Within r2SCAN, the recoil ejection of O from the surface of fluorinated bixbyite In2O3(111) with 3.4 bridging F per nm² (recoil of an O lying 0.63 Å below the topmost atom (3 O-In bonds to the surface) at 25° to the outward normal, random open azimuth, 1.78 nm² supercell at 0 K) is found to have a mean length of its O-In bonds to the surface (before the kick) of 2.13 Å, a Bader charge of the kicked O (before the kick) of -1.21 e and a mean Bader charge of the In bonded to it (before the kick) of 1.93 e.
Within HSE06 on r2SCAN geometries, an H atom (of a hydroxyl; nearest O at 1.018 and 1.54 Å; its O has Ga at 1.89 Å (which has 4 O), Zn at 2.03 Å (4 O), Zn at 2.13 Å (5 O)) at interstitial H (charge +1; as a hydroxyl; nearest metals Ga at 2.2 Å, Zn at 2.4 Å, Zn at 2.4 Å, Zn at 2.5 Å and In at 2.7 Å) in non-crystalline InGaZnO4 formed by cooling at 3 kelvin per picosecond (remark: such values missed their lab check, which had only other elements; a learned potential made the glass) is found to have a quadrupole coupling C_Q of ²H of 0.150 MHz and a field-gradient asymmetry η of 0.12.
Within ωB97X-D3(BJ), the transition state of the gas-phase protolysis Rh(hfac)(CO)2 + CH3CH(CH3)OH → Rh(CH3CH(CH3)O)(CO)2 + Hhfac (singlet path; Hhfac: hexafluoroacetylacetone (enol), hfac: hexafluoroacetylacetonate) is found to have a magnitude of the imaginary frequency of 178 cm-1, a Rh-C distance (additional bond between the two reactants) of 2.40 Å, a Rh-C Mayer bond order (additional bond between the two reactants) of 0.18, a Rh-H distance (additional bond between the two reactants) of 1.85 Å, a Rh-H Mayer bond order (additional bond between the two reactants) of 0.22 and a total Hirshfeld charge on the first reactant's atoms of -0.27 e.
the second transition state in the aqueous cleavage of the Si-N bond of SiF2-NH in the ring SiF2NH(SiH2NH)3 (a cluster model of silicon nitride) by HF with H3O⁺ (3 further explicit waters, etchant at 1 mol/L, its parts already together, associative path; at this point: H transfer) was studied in B3LYP-D4/C-PCM, where its Si-N distance (bond to the leaving group) equals 1.788 Å and its magnitude of the imaginary frequency equals 875 cm-1.
Within r2SCAN, the complex formed by silver on the cadmium site and phosphorus on the tellurium site (Ag_Cd–P_Te) in CdTe (q = +2, point group Cs) (remark: the structure may be metastable in r2SCAN) is found to have a bond length P-Ag (at the defect, 64-site cell, one k-point) of 2.333 Å and a net spin moment of 0 μB.
SiCl4 on PtSi(011) (axes b < a < c), Si termination, precovered with 17.7 Pt per nm² (in-plane cell area 1.58 nm²) was studied in r2SCAN+rVV10//rev-vdW-DF2 (remark: the same calculation in rev-vdW-DF2 missed its lab check on clean surfaces), where its adsorption energy (negative if bound) equals -0.83 eV.
The etch step CF3I(g) → CF2 (near the surface, with no covalent bond to it) + F (on 1 Si) + I (on 1 C and 1 Si) (CF3I breaking its C-I bond) on bare 4H-SiC(11-20) (surface area of 1.07 nm² per cell) was studied in rev-vdW-DF2//r2SCAN+rVV10 (remark: not checked against measurements), where its adsorption energy before reaction (negative if bound) equals -1.00 eV and its reaction energy (from the separated reactants to the product) equals -1.50 eV.
Within HSE06, the complex formed by carbon on the boron site and a nitrogen vacancy defect (C_B–Vac_N) in h-BN (at the measured lattice, charge +1, spin 1/2, about C2v symmetry, nucleus: N with 3 B at 1.42 to 1.45 Å, 4.03 Å from the atom with the most spin, mean of 2 alike) is found to have a principal ¹⁴N hyperfine value (smallest in size) of 8.78 MHz, a principal ¹⁴N hyperfine value (middle in size) of 9.38 MHz, a principal ¹⁴N hyperfine value (largest in size) of 13.6 MHz and a core-polarization part of the isotropic ¹⁴N hyperfine coupling of -0.85 MHz.
Within r2SCAN+rVV10, a 2-atom Re cluster on bare CoSi2(111), ending in a Si-Co-Si trilayer (lowest form found, unreacted with the surface) (remark: this method missed its lab check; rests on an intact structure that is metastable against reacting with the surface) is found to have a binding energy per atom against isolated adatoms (positive if bound) of -1.90 eV, an energy to detach one atom as an isolated adatom of -3.80 eV, an energy per atom relative to the bulk metal of 2.38 eV and a binding energy per atom against free atoms (positive if bound) of 5.58 eV.
Within HSE06, Mn on Ti's site in rhombohedral BaTiO3 [R3m] (with the pure elements as reservoirs) (remark: not converged with the cell's size; a hybrid suits this metal reservoir poorly; not checked against measurements) is found to have a formation energy with Fermi level at valence band top (charge +3) of 3.53 eV.
Within HISS, a germanium vacancy defect (Vac_Ge) in α-quartz GeO2 [P3121] (spin magnetic moments of 1 and 0 μB in charge states -1 and -2, respectively, metastable in charge state -1) (remark: one charge is never the lowest (negative U); this method missed its lab check) is found to have a transition level above valence band (-1/-2) of 4.30 eV and a transition level below conduction band (-1/-2) of 2.61 eV.
the reaction Co(EtCp)2* → Co(EtCp)* + (EtCp)* on Co(0001) was studied in rev-vdW-DF2 (remark: this method missed its lab check; the path may rise further; only an estimate, as no saddle converged), where its activation barrier from the adsorbed reactant equals 1.41 eV and its energy of the transition state relative to the gas-phase reactant equals -0.42 eV.
the reaction Mo(CO)4* → Mo(CO)3* + CO* on Mo/Si-terminated tetragonal MoSi2(110) was studied in optB88-vdW//rev-vdW-DF2 (remark: the same calculation in rev-vdW-DF2 missed its lab check; a ligand is bound by another atom than usual), where its activation barrier from the adsorbed reactant equals 0.21 eV.
the gas-phase ligand exchange RuF5 + Al(CH3)2Cl → RuClF4 + Al(CH3)2F was studied in PBE0-D3(BJ)//ωB97X-D3(BJ) (remark: not checked against measurements), where its reaction enthalpy at 298 K equals -83.7 kJ/mol.
Within PBE0-D3(BJ)//ωB97X-D3(BJ), Pt(OH)(hfac) + e⁻ → Pt(OH) + hfac⁻ (gas-phase DEA) (hfac: hexafluoroacetylacetonato) (remark: not checked against measurements) is found to have a thermochemical threshold energy at 0 K of -0.39 eV.
The phosphorus self-interstitial (P_i) in InP (charge 0, Cs symmetry, further mode above the host's phonon bands: the 3rd highest of 3, largest on a P with 4 In as neighbours) was studied in r2SCAN, where its harmonic wavenumber equals 350 cm-1.